When N on S's site in free-standing monolayer WS2 (2H) under 2% biaxial compression is calculated with dielectric-dependent range-separated hybrid r2SCAN (remark: such values missed their lab check), the transition level ε(0/−) measured from the VBM is 1.24 eV, the transition level ε(0/−) measured down from the CBM is 1.89 eV and the defect level ε(0/-1) with respect to the vacuum level is -5.12 eV.
When Na_B in h-BN in P63/mmc is calculated with r2SCAN+rVV10 with HSE06 band edges (remark: the host's gap may be too narrow), the transition level ε(0/−) measured from the VBM is 2.78 eV, the transition level ε(0/−) measured down from the CBM is 2.73 eV, the transition level ε(−/2−) measured from the VBM is 3.69 eV and the transition level ε(−/2−) measured down from the CBM is 1.83 eV.
When Li_Zn in wurtzite ZnO (lowest-energy configuration for each charge state) is calculated with HSE06 (remark: not checked against measurements), the transition level ε(0/−) measured from the VBM is 0.22 eV, the d(E_T − E_V)/dp, 0/-1 level is 2 meV/GPa and the linear pressure coefficient of E_CBM − ε(0/-1) is 14 meV/GPa. Measurements on ZnO (P63mc) find a defect level above the valence band of 800 meV (for Li, deep acceptor, Li on Zn site).
We ran HSE06 on Mg_Si in β-SiC (lowest-energy configuration for each charge state) (remark: not checked against measurements) and found that its transition level ε(0/−) measured from the VBM is 0.82 eV, its d(E_T − E_V)/dp, 0/-1 level is 2 meV/GPa and its linear pressure coefficient of E_CBM − ε(0/-1) is -4 meV/GPa.
We ran DD-r2SCAN on Te on O's site in monoclinic ZrO2 in P21/c (on the O site with 4 Zr neighbours at a mean 2.21 Å, net spin 1 μB at charge +5 and 0 μB at charge +4, in a metastable form at charge +5) (remark: it has rearranged away from the named sites; one charge is never the lowest (negative U); an unsure charge correction) and found that its transition level ε(5+/4+) measured from the VBM is 1.20 eV and its transition level ε(5+/4+) measured down from the CBM is 4.81 eV.
We ran HSE06 on K_Ga in wurtzite GaN (remark: the host's gap may be too narrow) and found that its transition level ε(+/0) measured from the VBM is 0.78 eV, its transition level ε(+/0) measured down from the CBM is 2.43 eV, its transition level ε(0/−) measured from the VBM is 1.07 eV, its transition level ε(0/−) measured down from the CBM is 2.14 eV, its transition level ε(−/2−) measured from the VBM is 1.52 eV and its transition level ε(−/2−) measured down from the CBM is 1.69 eV.
When interstitial Mo in monoclinic HfO2 in P21/c (net spin 1 μB at charge -1 and 0 μB at charge -2) is calculated with DD-r2SCAN, the transition level ε(−/2−) measured from the VBM is 5.89 eV and the transition level ε(−/2−) measured down from the CBM is 0.69 eV.
We ran r2SCAN+rVV10 on P_Se defect in a free-standing 1T-HfSe2 monolayer (remark: depends on the cell's size; one charge is never the lowest in HSE06 (negative U); such values missed their lab check) and found that its transition level ε(+/0) measured from the VBM is -0.38 eV, its transition level ε(+/0) measured down from the CBM is 1.33 eV and its defect level ε(+1/0) with respect to the vacuum level is -6.28 eV.
We ran HSE06 on Se_Si in c-Si (lowest-energy configuration for each charge state) and found that its transition level ε(+/0) measured from the VBM is 0.89 eV, its d(E_T − E_V)/dp, +1/0 level is -7 meV/GPa and its linear pressure coefficient of E_CBM − ε(+1/0) is -10 meV/GPa. As measured, Si (Fd-3m) has a defect level below the conduction band of 306.63 meV (for Se, neutral substitutional donor, ground state 1s(A1), photothermal ionisation spectroscopy).
We ran HSEsol on the F_O-F_i complex in InGaZnO4 in P2/m (ordered cation distribution, stable (not metastable) configuration for each charge state) (remark: not checked against measurements) and found that its transition level ε(2+/+) measured from the VBM is 0.03 eV, its d(E_T − E_V)/dp, +2/+1 level is -17 meV/GPa and its linear pressure coefficient of E_CBM − ε(+2/+1) is 40 meV/GPa.
When C on Si's site next to O on N's site in β-Si3N4 in P63/m (in its lowest form at each charge) is calculated with HSE06 (remark: its two charges lie on unlike sites or axes; not checked against measurements), the transition level ε(0/−) measured from the VBM is 3.86 eV, the d(E_T − E_V)/dp, 0/-1 level is 12 meV/GPa and the linear pressure coefficient of E_CBM − ε(0/-1) is 2 meV/GPa.
When Cd on W's site in free-standing monolayer 2H-WSe2 is calculated with r2SCAN+rVV10+SOC (remark: such values missed their lab check), the transition level ε(+/0) measured from the VBM is -0.14 eV, the transition level ε(+/0) measured down from the CBM is 1.55 eV, the defect level ε(+1/0) with respect to the vacuum level is -5.23 eV, the transition level ε(0/−) measured from the VBM is 0.68 eV, the transition level ε(0/−) measured down from the CBM is 0.73 eV and the defect level ε(0/-1) with respect to the vacuum level is -4.41 eV.